| compound | space group | system | method | remark | result |
|---|---|---|---|---|---|
| InN (indium nitride) | P6_3mc, no. 186 | Mg substituting for In at an IDB*-type inversion domain boundary on (10-10), charge -1 | PBEsol on r2SCAN geometries | not checked against measurements | ΔE_seg (site adjacent to the fault plane, nearest position, negative = segregation favored) -0.052 eV |
| gas-phase reaction Zr(nPr)Cl3 → ZrHCl3 + propene | - | - | PBE0-D3(BJ) | not checked against measurements | molar enthalpy of reaction, Δ_rH_m, at 298 K 143.8 kJ mol⁻¹; entropy of reaction at 298 K and 1 bar 160 J/(mol K) |
| H2O2 adsorbed at the bare (100) facet of MgO | - | coverage 0.71 per nm², intact | ωB97M-V//r2SCAN+rVV10 | - | electronic adsorption energy ΔE_ads, exothermic negative -0.89 eV |
| P21/c-phase HfO2 with 12.5% of cation sites Al, 6.25% of cation sites Ge and 3.12% of O sites vacant to compensate charge | - | stress-free, one quasi-random Hf26Al4Ge2O62 cell | HSE06 hybrid DFT | not checked against measurements | calculated bandgap energy (counting any defect levels) 5.24 eV |
| atomic H adsorbed on Co(0001), with a full layer of H in fcc hollows | - | coverage 1.19 per nm² | RPBE | not checked against measurements | electronic adsorption energy ΔE_ads, exothermic negative -1.87 eV; binding energy relative to ½ H2 (negative = more stable than ½ H2) 0.42 eV |
| Mo-substitutional Ni in freestanding ML 2H-MoTe2 | - | - | r2SCAN+rVV10 | such values missed their lab check | E(+/2+) - E_VBM -0.53 eV; E_CBM - E(+/2+) 1.70 eV; vacuum-referenced (+2/+1) charge transition level -5.60 eV; E(0/+) - E_VBM 0.23 eV; E_CBM - E(0/+) 0.95 eV; vacuum-referenced (+1/0) charge transition level -4.85 eV |
| elementary step HCO* + * → CH* + O* on tetragonal WSi2(112) with Si termination | - | - | harmonic transition-state theory on optB88-vdW//rev-vdW-DF2 | the same calculation in rev-vdW-DF2 missed its lab check on barriers; the surface itself rearranges | 300 °C reverse rate constant per site at unit coverages, log10(k/s⁻¹) -6.3 |
| amorphous In-Ga-Zn oxide (In:Ga:Zn = 1:3:2) | - | O atom (bonded to 1 In, 2 Ga and 1 Zn; 3.75 Å from the defect) at interstitial H (charge +1; as a hydroxyl; nearest metals Zn at 2.4 Å, Zn at 2.5 Å, Ga at 2.6 Å, Zn at 2.7 Å and In at 2.7 Å) | r2SCAN meta-GGA | such values missed their lab check; a learned potential made the glass | nuclear quadrupole coupling constant C_Q of ¹⁷O -1.63 MHz; ηQ 0.10 |